Computed values

crystal; system; theory; remark; Arrhenius activation energy of molecular desorption (250 °C) [eV]; log10 of the rate constant of molecular desorption in s⁻¹ (150 °C); log10 of the rate constant of molecular desorption in s⁻¹ (250 °C); log10 of the rate constant of molecular desorption in s⁻¹ (350 °C)
amorphous SiO2 with 4.1 OH per nm²; "dichlorobis(cyclopentadienyl)hafnium adsorbed on a full inhibitor layer of acetic acid (bound by AcOH + OH* → C2H3O2* + H2O; 3.4 per nm²), less one molecule per cell,, 1.45 nm² cell"; transition-state theory on optB88-vdW//r2SCAN+rVV10; "not checked against measurements; one patch of a glass that a learned potential made; the slab has a lower form; with estimated vibrations"; 1.09; 4.6; 7.1; 8.8